Computed values

According to r2SCAN+SOC, SrRuGe3 in P63/mmc (remark: doubtful: the average over energy may be far from the value at the Fermi level itself, and can even change the other way) has a density of states within about 0.4 eV of the Fermi level of 0.349 states/eV per atom.

At the SCAN+rVV10 level, Zr substituting for Al (site 2 of 2) in D022 VAl3 in I4/mmm (3.7% Zr) shows a density of states within about 0.4 eV of the Fermi level of 0.304 states/eV per atom.

At the DFT (PBEsol) level, monoclinic BHf3Se3 in P21/m shows a density of states within about 0.4 eV of the Fermi level of 0.249 states/eV per atom.

At the DFT (PBEsol) level, a Zn-for-Co substitution in trigonal Co2In3 in P-3m1 (1 in 12) shows a density of states within about 0.4 eV of the Fermi level of 0.909 states/eV per atom, a spin polarisation near the Fermi level of -15.77 % and a largest spin moment on one atom of 0.377 μB.